First-principles data

Compound	Theory	Remark	Result
tetragonal Si3Ge(112) [diamond structure (110)]/cubic CuBr(110) heterostructure	HSE06	this method missed its lab check	valence band offset of the film with respect to the substrate 0.44 eV; conduction band offset of the film with respect to the substrate -0.90 eV
Pt7Cu contact to GaN(0001)	r2SCAN	-	interface energy per unit area 0.05 J/m^2
Nb0.9Ti0.1O2.45/GaAs insulator-semiconductor interface	r²SCAN with hybrid band edges	a learned potential made the glass; this method failed its lab check	electron tunneling barrier 0.501 eV; hole tunneling barrier 3.669 eV
tetragonal SrNb4O6(001)/t-HfO2(001) junction	r²SCAN+rVV10	this method failed a lab check: work of separation	work of separation 1.05 J/m^2
Rh2Sn contact to 3C-SiC(100)	r2SCAN	-	interface energy per unit area 0.90 J/m^2
tetragonal AgInSe2(101)/cubic SrO(100) heterostructure	r²SCAN+rVV10 with HSE06 band edges	-	valence band offset of the film with respect to the substrate 0.70 eV; conduction band offset of the film with respect to the substrate -3.20 eV
Ca0.6Sr0.4O/GaN insulator-semiconductor interface	r²SCAN with hybrid band edges	a learned potential made the glass; this method failed a lab check: barrier for electrons	electron tunneling barrier 0.856 eV
F-43m GaAs(110) on I-42d AgInS2(110)	r²SCAN+rVV10 with HSE06 band edges	not checked against measurements	valence band offset of the film with respect to the substrate 0.90 eV; conduction band offset of the film with respect to the substrate 0.75 eV
CuAu-I-type MnPt(101)/TiO2(100) (P42/mnm) Schottky contact	r²SCAN+rVV10 with HSE06 band edges	this method failed a lab check: a barrier's change between two metals on one substrate	Schottky barrier height for electrons 0.55 eV; Schottky barrier height for holes 2.82 eV
Cr(110)/β-silicon nitride-type Si3N4(10−10)	r²SCAN+rVV10	-	interfacial separation 1.88 angstrom
TiOs contact to AlN(000-1)	r2SCAN	-	interface energy per unit area 3.31 J/m^2
Re contact to SiGe(110)	r2SCAN	-	interface energy per unit area 1.07 J/m^2
Hf(0001)/HfSiO4(100)	r²SCAN+rVV10	-	interfacial separation 1.57 angstrom
Ti0.9Ta0.1O1.76N0.2/4H-SiC insulator-semiconductor interface	r²SCAN with hybrid band edges	a learned potential made the glass	hole tunneling barrier 1.379 eV
face-centered cubic Rh(111)/hexagonal BaAgSb(0001) junction	r²SCAN+rVV10	this method failed a lab check: work of separation	work of separation 1.00 J/m^2
monoclinic CoGe(001)/trigonal SnSe2(0001) junction	r²SCAN+rVV10	-	closest atomic contact across the interface 2.15 angstrom; interface dipole Δ -1.46 eV